According to DFT-r2SCAN, Ba3Pd4P4 in Pmmm has a real part of the dielectric function at 633 nm of 3.7 and a dielectric loss factor ε″ at 633 nm wavelength of 7.2. According to r2SCAN+rVV10, monoclinic K₂InNpCl₆ in C2/m has a distance to the convex hull of 100 meV/atom, an E_coh of 3.79 eV atom⁻¹, a ρ of 3.22 g/cm^3 and a formation energy with SOC of -2.039 eV atom⁻¹. At the r2SCAN+U shifted to the HSE06 gap level, monoclinic FeSb₃(PO₄)₄ in Pm shows a n (λ = 589 nm, E at 31° to a) of 1.92, a n_b(589 nm) of 2.03 and a refractive index at 589 nm at 38° to the c axis of 2.04. At the r2SCAN+U level, triclinic MnV(PO₄)₂F₂ in P1̄ shows a volume scaling exponent of the magnetic moment of 0.09 and a bulk modulus of 55.4 GPa.